Computed values

Calculations on an O atom (bonded to 1 In and 2 Ga at 1.86 to 2.23 Å) in amorphous InGaZnO4 quenched at 270 K/ps (undefected host, quenched structure no. 3) with HSE06 on r2SCAN geometries (remark: such values missed their lab check; a learned potential made the glass) yield an electric quadrupole coupling constant C_Q of the O-17 nucleus of 5.61 MHz.